| formula | functional | remark | log10 of the backward rate constant in s⁻¹ (300 °C, per site at unit coverages) |
|---|---|---|---|
| breakdown of Zn(C2H5)2F already adsorbed on molybdenum (110) into Zn(C2H5)F* and C2H5* | harmonic transition-state theory on rev-vdW-DF2 | this method missed its lab check on barriers; only an estimate, as no saddle converged | 6.7 |